compound & space group & method & result & measured \\
\hline
GeMgZn & #62 & r2SCAN & calculated E_gap 0.00 eV & - \\
chromous bromide & #12 & r2SCAN+U+rVV10 & G-modulus 10.5 GPa; elastic modulus 26.9 GPa; Poisson's ratio ν 0.28; density 4.39 g/cm3; bulk modulus under hydrostatic loading 17.3 GPa; A^U 2.7 & density = 4.36 g/cm³ (monoclinic) \\
Ti₂Zn₃ & #83 & r2SCAN & largest spin magnetic moment in an atom-centered sphere 0.75 μ_B; energy by which the best altermagnetic configuration is favored over the best non-altermagnetic one -50 meV per magnetic atom & - \\
La2NiPdCu & P21/m & r2SCAN & L* 77; CIELAB red-green coordinate a* -1; b* coordinate in CIELAB colour space 1; CIELAB chroma 2 & - \\
Sc2HfAu3 & Cmmm & r2SCAN & reflectance at 450 nm 29 %; reflectance at 550 nm 34 %; reflectance at 633 nm 48 %; reflectance at 650 nm 50 % & - \\
Ti2FePtSb2 & I-42d & HSE06 & calculated E_gap 1.60 eV & - \\
Cl₆Li₂PbSr & #146 & HSE06 & calculated E_gap 4.89 eV & - \\
AsBi₂Te₃Y₆ & #12 & r2SCAN+rVV10 & nearest-neighbour Y–As distance 2.82 Å; nearest-neighbour Y–Te distance 3.05 Å; nearest-neighbour Y–Bi distance 3.06 Å & - \\
Al₃RuY₁₀ & #194 & r2SCAN & partial DOS of Y 4d states at E_F per eV and Y atom 0.80; partial DOS of Ru 4d states at E_F per eV and Ru atom 0.17; partial DOS of Al 3p states at E_F per eV and Al atom 0.36 & - \\
NiPdPtZn & I-4m2 & r2SCAN & absolute value of the nuclear quadrupole coupling constant of palladium 70.9 MHz; highest pure quadrupole resonance frequency of palladium 21.3 MHz; EFG tensor eigenvalue V_zz for Zn -1.55 ×10²¹ V/m²; asymmetry parameter η of the Zn EFG tensor 0.00; absolute value of the nuclear quadrupole coupling constant of zinc 4.59 MHz; highest pure quadrupole resonance frequency of zinc 1.38 MHz & - \\
Cu₂MgZn₄ & #139 & r2SCAN & volume-normalized absorption cross section of a small nanosphere in water (400–700 nm) 11 μm²/μm³; volume-normalized absorption cross section of a small nanosphere in water (700–1350 nm) 2.7 μm²/μm³ & - \\
Ag₂Br₆Hf & #148 & r2SCAN+rVV10 shifted to the HSE06 gap & static refractive index n(0) 2.12; electronic dielectric constant 4.51; real part of the complex refractive index at 589 nm 2.22; static electronic birefringence 0.005; birefringence at a wavelength of 589 nm 0.011; V-number 15 & - \\
Co₄FeSc & #216 & r2SCAN & calculated E_gap 0.00 eV & - \\
Nb2Si2O8(SO4) & Cc & r2SCAN & ΔE_f -2.56 eV atom⁻¹ & - \\
CaGaGe & #62 & r2SCAN & ε_2^inter(0.5 eV) 27; ε_2^inter(0.75 eV) 28; ε_2^inter(1 eV) 20; ε_2^inter(1.25 eV) 25; ε_2^inter(1.5 eV) 25; ε_2^inter(2 eV) 19 & - \\
Rb2Cr2SnSe6 & C2/m & r2SCAN+rVV10 & splitting between the top valence band and the next same-spin band 0.00 eV & - \\
At₂GeY₂ & #166 & HSE06 & calculated E_gap 0.56 eV & - \\
O₂₀V₅W₃ & #2 & r2SCAN+U & VBM offset between the two spin channels 1.28 eV; opposite-spin conduction band edge above the CBM 0.03 eV & - \\
Na₂O₆Rh₂Zn & #12 & r2SCAN & hole effective mass at 16 degrees from the crystallographic a direction 0.91 m_e; effective mass of holes in the b direction 3.4 m_e; hole effective mass at 16° from the normal to the ab plane 6.9 m_e & - \\
ordered CaIn₀.₅Ga₀.₅ & #123 & r2SCAN & absolute value of the nuclear quadrupole coupling constant of indium 42.7 MHz; highest pure quadrupole resonance frequency of indium 7.12 MHz; EFG tensor eigenvalue V_zz for Ga 0.93 ×10²¹ V/m²; asymmetry parameter η of the Ga EFG tensor 0.00; absolute value of the nuclear quadrupole coupling constant of gallium 3.86 MHz; highest pure quadrupole resonance frequency of gallium 1.93 MHz & - \\
Pd2Pt3Al2 & C2/m & r2SCAN & nearest-neighbour Pd–Al distance 2.57 Å; nearest-neighbour Pt–Al distance 2.58 Å & - \\
Br₂FRbSn & #11 & r2SCAN+rVV10 & electron effective mass m* 0.56 m_e & - \\
In₆SnTe₁₀ & #5 & r2SCAN with spin–orbit coupling & spin splitting ΔE_VB 61 meV; conduction-band spin splitting 79 meV & - \\
BaBiCa & #129 & r2SCAN+rVV10 & N(E_F) with SOC 0.35 per eV per atom & - \\